Calculated properties

According to scalar-relativistic r2SCAN, the Cr + Cu system (two neutral atoms in free space) (lowest electronic state found, spin-unrestricted) has a N↑ − N↓ at 2 Å separation of 5 and a N↑ − N↓ at 2.2 Å separation of 5.
According to scalar-relativistic LDA, the He + Tl system (two neutral atoms in free space) (lowest electronic state found, spin-unrestricted) (remark: unlike r2SCAN's) has a N↑ − N↓ at 0.4 Å separation of 1, a N↑ − N↓ at 0.45 Å separation of 1, a N↑ − N↓ at 0.5 Å separation of 1 and a N↑ − N↓ at 0.6 Å separation of 1.
At the scalar-relativistic r2SCAN level, the Li + Kr system (two neutral atoms in free space) (lowest electronic state found, spin-unrestricted) shows a N↑ − N↓ at 2.4 Å separation of 1, a N↑ − N↓ at 2.6 Å separation of 1, a N↑ − N↓ at 2.8 Å separation of 1, a N↑ − N↓ at 3 Å separation of 1 and a N↑ − N↓ at 3.25 Å separation of 1.
At the scalar-relativistic r2SCAN level, the Al + Ta system (two neutral atoms in free space) (lowest electronic state found, spin-unrestricted) shows a N↑ − N↓ at 0.6 Å separation of 2, a N↑ − N↓ at 0.7 Å separation of 2, a N↑ − N↓ at 0.8 Å separation of 2, a N↑ − N↓ at 0.9 Å separation of 2, a N↑ − N↓ at 1 Å separation of 2 and a N↑ − N↓ at 1.1 Å separation of 2.
According to scalar-relativistic r2SCAN, the Na + Mn system (two neutral atoms in free space) (lowest electronic state found, spin-unrestricted) has a N↑ − N↓ at 1 Å separation of 2, a N↑ − N↓ at 1.1 Å separation of 2, a N↑ − N↓ at 1.2 Å separation of 4, a N↑ − N↓ at 1.3 Å separation of 4, a N↑ − N↓ at 2.6 Å separation of 6 and a N↑ − N↓ at 2.8 Å separation of 6.
According to scalar-relativistic Hartree-Fock, an isolated pair of neutral Cl and Cr atoms (lowest electronic state found, spin-unrestricted) (remark: unlike r2SCAN's) has a N↑ − N↓ at 0.25 Å separation of 3, a N↑ − N↓ at 0.35 Å separation of 3 and a N↑ − N↓ at 1 Å separation of 5.
According to scalar-relativistic r2SCAN, the Rh + Os system (two neutral atoms in free space) (lowest electronic state found, spin-unrestricted) has a N↑ − N↓ at 1.1 Å separation of 1, a N↑ − N↓ at 1.2 Å separation of 1, a N↑ − N↓ at 1.3 Å separation of 1, a N↑ − N↓ at 1.4 Å separation of 1, a N↑ − N↓ at 1.5 Å separation of 1 and a N↑ − N↓ at 1.6 Å separation of 1.
At the scalar-relativistic r2SCAN level, the Ru + W system (two neutral atoms in free space) (lowest electronic state found, spin-unrestricted) (remark: spin-contaminated, so the true ground state's may differ) shows a N↑ − N↓ at 0.4 Å separation of 0.00, a N↑ − N↓ at 0.8 Å separation of 2, a N↑ − N↓ at 0.9 Å separation of 2 and a N↑ − N↓ at 1.1 Å separation of 2.
According to scalar-relativistic r2SCAN, the V + Xe system (two neutral atoms in free space) (lowest electronic state found, spin-unrestricted) has a N↑ − N↓ at 0.7 Å separation of 3, a N↑ − N↓ at 0.8 Å separation of 1, a N↑ − N↓ at 0.9 Å separation of 1, a N↑ − N↓ at 1 Å separation of 3, a N↑ − N↓ at 1.1 Å separation of 3 and a N↑ − N↓ at 1.2 Å separation of 5.
According to scalar-relativistic r2SCAN, the S + Pt system (two neutral atoms in free space) (lowest electronic state found, spin-unrestricted) has a N↑ − N↓ at 1.3 Å separation of 2, a N↑ − N↓ at 1.4 Å separation of 2, a N↑ − N↓ at 1.5 Å separation of 2, a N↑ − N↓ at 1.6 Å separation of 2, a N↑ − N↓ at 1.8 Å separation of 2 and a N↑ − N↓ at 2 Å separation of 2.
According to scalar-relativistic Hartree-Fock, the Cr + Au system (two neutral atoms in free space) (lowest electronic state found, spin-unrestricted) (remark: unlike r2SCAN's) has a N↑ − N↓ at 1.3 Å separation of 5.
According to scalar-relativistic r2SCAN, an isolated pair of neutral Pd and Os atoms (lowest electronic state found, spin-unrestricted) has a N↑ − N↓ at 1.1 Å separation of 2, a N↑ − N↓ at 1.2 Å separation of 2, a N↑ − N↓ at 1.3 Å separation of 0.00, a N↑ − N↓ at 1.4 Å separation of 2, a N↑ − N↓ at 1.5 Å separation of 2 and a N↑ − N↓ at 1.6 Å separation of 4.